Q: What does LDA give for trigonal CoAuCu₂Sn₄ (#156) (under an applied pressure of 3 GPa)?
A: The volume is 17.7 Å³ per atom.

Task: estimate the SevenNet-0 (machine-learned potential) result for Sn2TiNbO6 (P4/mmm).
Answer: volume 13.1 Å³ per atom

Task: estimate the MACE-MPA-0 (machine-learned potential) result for hexagonal CoSi (#194) (initialized in the wurtzite phase).
Answer: formation energy 0.06 eV per atom
As measured, CoSi (P213) has a formation enthalpy of -100.4 kJ/mol (298 K).

Q: What does PBE give for cubic NiAs₂ (#225) (+1.5% [110] uniaxial strain, lateral dimensions fixed)?
A: The lowest optical phonon at the zone centre (negative if imaginary) is 147.4 cm⁻¹.